B2GP-PLYP-D3(BJ)//ωB97X-D3(BJ) gives gaseous SeI (name: selenium monoiodide) (remark: not checked against measurements; probably a little low, as the bonds to iodine come out too short) a vertical electron affinity of 2.29 eV and an anion vertical detachment energy of 2.41 eV.

PBE0-D3(BJ)//ωB97X-D3(BJ) predicts that the protonolysis reaction Zn(C2H5)2 + (CH3)2NNH2 → Zn(CH3N(CH3)NH)(C2H5) + C2H6 in the gas phase has a reaction enthalpy at 298 K of -48.1 kJ/mol.